Calculated properties

Task: estimate the ωB97X-D3(BJ) result for the gas-phase reaction Al(CH3)3 + HOSiH2OSiH2OH → Al(OSiH2OSiH2OH)(CH3)2 + CH4 (second reactant: a molecular model of a pair of neighbouring silanols; surface modeled: silica).
Answer: Al-C distance (reacting bond in the first reactant) 1.96 Å, Al-C Mayer bond order (reacting bond in the first reactant) 1.05, Hirshfeld charge on the Al in the first reactant 0.59 e, H-O distance (reacting bond in the second reactant) 0.97 Å and H-O Mayer bond order (reacting bond in the second reactant) 0.93

Task: estimate the ωB97X-D3(BJ) result for gaseous AlMe2(OEt)⁻ (doublet, anion of: ethoxodimethylaluminium) (remark: the ion is at best metastable).
Answer: Al-C distance (center to ligand) 2.009 Å, Al-O distance 1.777 Å, C-Al-C angle 113 degrees, smallest C-Al-O angle 107 degrees and largest C-Al-O angle 110 degrees

Task: estimate the ωB97X-D3(BJ) result for the reactant complex of the gas-phase ligand exchange Ru(CH3)Cp(CO)2 + AlH3 → RuHCp(CO)2 + AlH2(CH3) (singlet).
Answer: Al-C distance (bond that the reaction forms) 2.52 Å and Al-C Mayer bond order (bond that the reaction forms) 0.21

Task: estimate the ωB97X-D3(BJ) result for gaseous Al(iBu)Cl2 (name: dichloro(isobutyl)aluminium).
Answer: Al-C distance (center to ligand) 1.930 Å, Al-Cl distance (center to ligand) 2.090 Å, smallest C-Al-Cl angle 120 degrees, largest C-Al-Cl angle 123 degrees and Cl-Al-Cl angle 116 degrees

Q: What does ωB97X-D3(BJ) give for the transition state of the gas-phase reaction Al(CH3CH(CH3)O)(CH3)2 + Si(OH)(OSiH3)3 → Al(OSi(OSiH3)3)(CH3CH(CH3)O)(CH3) + CH4 (singlet path; second reactant: a molecular model of a lone silanol; surface modeled: silica)?
A: The Al-C distance (breaking bond) is 2.10 Å, the Al-C Mayer bond order (breaking bond) is 0.75, the H-O distance (breaking bond) is 1.16 Å, the H-O Mayer bond order (breaking bond) is 0.45, the Al-O distance (forming bond) is 1.87 Å and the Al-O Mayer bond order (forming bond) is 0.64.

Q: What does ωB97X-D3(BJ) give for the reactant complex of the gas-phase ligand exchange Ru(EtCp)(dmpd) + AlH3 → RuH(EtCp) + AlH2(dmpd) (singlet; dmpd: 2,4-dimethylpentadienyl)?
A: The Al-C distance (bond that the reaction forms) is 2.72 Å and the Al-C Mayer bond order (bond that the reaction forms) is 0.23.

Q: What does PBE0-D3(BJ) give for gaseous [AlMeCl2]2?
A: The Al-C distance (centre to ligand) is 1.925 Å, the shortest Al-Cl distance (centre to ligand) is 2.099 Å, the longest Al-Cl distance (centre to ligand) is 2.289 Å, the intrinsic atomic orbital charge on the central Al is 0.99 e, the Bader charge on the central Al is 2.37 e and the distance between the two central atoms is 3.208 Å.

Q: What does ωB97X-D3(BJ) give for gaseous AlMe(NEtMe)⁻ (singlet, anion of: (ethylmethylamido)(methyl)aluminium)?
A: The Al-C distance (center to ligand) is 2.054 Å, the Al-N distance is 1.876 Å and the C-Al-N angle is 100 degrees.